Calculated properties

- lead fluoride (PbF3) (Fm-3m, no. 225): vdW-DF formation enthalpy -2.2 eV/atom
- Li2RaGeSe4 (I-42m, no. 121): r2SCAN+D3(BJ)-ATM wavenumber of the lowest-lying optical phonon at the Brillouin zone centre (negative if imaginary) 55.63 cm⁻¹, average high-frequency dielectric constant 5.094, n_avg (long-wavelength limit, mean over directions) 2.257